Simulation summary

When orthorhombic Si2CN4(100) with a body-centered cubic tungsten(100) overlayer is calculated with r2SCAN+rVV10, the shortest film–substrate distance is 2.09 angstrom and the interface dipole potential is -0.320 eV.
When rhombohedral NaInSe2(01-12) with a tetragonal NbPd3(101) overlayer is calculated with r2SCAN+rVV10, the shortest film–substrate distance is 2.55 angstrom and the interface dipole potential is -0.663 eV.
We ran r2SCAN+rVV10 on Fm-3m NdTe(100) on I4/mcm KN3(001) and found that its shortest film–substrate distance is 2.90 angstrom and its interface dipole potential is 0.412 eV.
We ran r2SCAN+rVV10 on cubic lead selenide (100) with a hexagonal niobium nitride (10-10) overlayer and found that its shortest film–substrate distance is 2.85 angstrom and its interface dipole potential is 1.04 eV.
When trigonal titanium disulfide (0001) with an orthorhombic platinum silicide (101) overlayer is calculated with r2SCAN+rVV10, the shortest film–substrate distance is 2.28 angstrom and the interface dipole potential is -0.814 eV.
When cubic silicon(100) with a tetragonal strontium orthotitanate (001) overlayer, lattice match 2 is calculated with r2SCAN+rVV10, the shortest film–substrate distance is 1.68 angstrom and the interface dipole potential is -3.55 eV.
We ran r2SCAN+rVV10 on thortveitite-type indium disilicate (010) with an orthorhombic Nb2B3(010) overlayer and found that its shortest film–substrate distance is 2.06 angstrom and its interface dipole potential is 0.623 eV.
When pyrochlore lanthanum stannate (100) with a tetragonal Ga2AsP(001) [zincblende (100)] overlayer is calculated with r2SCAN+rVV10, the shortest film–substrate distance is 1.89 angstrom.